First-principles data

compound & symmetry & case & theory & remark & result \\
\hline
tetragonal HfTi$_2$N$_2$O & I4mm, tetragonal & - & SevenNet-0 (machine-learned potential) & - & volume per atom 10 Å³/atom \\
cubic indium metal & Im-3m, cubic & - & PBE & - & N(E) within ~0.2 eV of E$_F$ 0.470 states/eV per atom; mean magnitude of the group velocity on the Fermi surface 14.53 10⁵ m/s \\
(10-10) L11 NiCu surface & - & d$_{slab}$ = 5.7 Å & PBEsol & - & N(E) within ~0.2 eV of E$_F$ 1.112 states/eV per atom; maximum atom-resolved spin moment 0.618 μB \\
(001) C49 hafnium disilicide surface & - & d$_{slab}$ = 7.3 Å & r2SCAN & doubtful: it includes the strain energy of another functional's geometry & surface formation energy 1.6 J m⁻² \\
tetragonal ordered W$_{0.5}$Mo$_{0.5}$O$_3$ & P4mm, tetragonal & $\mathrm{N_{O}}$ center (next to 1 W), substituted fraction x = 1/24 & PBEsol+U & - & total spin moment per cell 1 μB; maximum atom-resolved spin moment 0.379 μB \\
CuAu-ordered InGaSb2 & P-4m2 & Zn substituting for Ga, 1 in 8 & PBE & - & substitution energy 0.3 eV \\
orthorhombic ordered Sc$_{0.5}$In$_{0.5}$N & Pmmn, orthorhombic & neutral $\mathrm{V_{N}}$ center (next to 4 In and 2 Sc), calculated in a cell of 32 atoms & r2SCAN & doubtful & total spin moment per cell 0.185 μB; maximum atom-resolved spin moment 0.019 μB \\
monoclinic ordered Hf$_{0.5}$Zr$_{0.5}$STe & Pm, monoclinic & $\mathrm{As_{S}}$ center (site 2 of 4), with 25% arsenic & r2SCAN+D3(BJ) & - & N(E) within ~0.4 eV of E$_F$ 0.254 states/eV per atom \\
monoclinic ordered GaTe$_{0.25}$Se$_{0.75}$ & P2/m, monoclinic & - & GLLB-SC & - & directionally averaged hole effective mass (harmonic mean) 0.301 m₀ \\
trigonal strontium zinc aluminum silicide (SrZnAlSi$_2$) & P3m1, trigonal & - & PBE+D3 & doubtful: it includes the strain energy of another functional's geometry & formation enthalpy -0.2 eV atom⁻¹ \\
monoclinic B$_3$N$_2$P & Cm, monoclinic & neutral $\mathrm{V_{B}}$ center (site 1 of 6), vs. pure elements, 36 atoms/cell & PBE & doubtful: it includes the strain energy of another functional's geometry & formation energy E$_f$ -0.6 eV \\
(101) tetragonal platinous sulfide surface & P4$_2$/mmc, tetragonal & d$_{slab}$ = 18.3 Å & PBE & - & mean distance to the closest neighbouring atom 2.308 Å; film thickness measured between the outermost atomic centers 16.63 Å; min. internuclear distance 2.245 Å \\
tetragonal MnFeCo$_3$Ni$_3$ intermetallic & P4mm, tetragonal & - & MACE-MPA-0 (machine-learned potential) & - & arithmetic mean of the Voigt and Reuss shear moduli 83.86 GPa; Young's modulus (Voigt–Reuss–Hill average) 215.5 GPa; single-crystal elastic constant C11 224.7 GPa; single-crystal elastic constant C12 126.0 GPa; single-crystal elastic constant C13 139.3 GPa; single-crystal elastic constant C33 249.1 GPa \\
trigonal platinum nickel silicide (Pt$_3$Ni$_5$Si$_4$) & P3m1, trigonal & $\mathrm{Bi_{Si}}$ center (next to 8 Ni and 3 Pt), with 25% bismuth & PBEsol & - & N(E) within ~0.4 eV of E$_F$ 0.450 states/eV per atom \\
tetragonal Fe$_3$Co$_2$Pd intermetallic & P4/mmm, tetragonal & - & PW91 & - & N(E) within ~0.4 eV of E$_F$ 0.723 states/eV per atom; spin polarisation near the Fermi level -58.42 %; maximum atom-resolved spin moment 2.988 μB \\
BiSbSe2Te & P2/m & - & PBEsol+D3(BJ) & - & m$_e$* 0.11 m₀ \\